Calculated properties

According to HLE17, a neutral N monovacancy in ordered Ga0.75Al0.25N [#121] (32-atom supercell) (remark: doubtful) has a net spin magnetic moment per cell of 0.273 μB and a maximum spin magnetic moment on a single atom of 0.074 μB.
At the optB88-vdW level, Al2GeSe [#47] shows a density of electronic states g(E) within roughly 0.4 eV on either side of the Fermi level of 0.289 states/eV per atom.
According to DFT (PBEsol), Ba3Ag4Sn2 [C2/m] has a lowest Γ-point phonon frequency excluding acoustic modes (imaginary reported as negative) of 33.36 1/cm.
At the SCAN+rVV10 level, ZrIrSi [Pnma] shows a density of electronic states g(E) within roughly 0.4 eV on either side of the Fermi level of 0.497 states/eV per atom.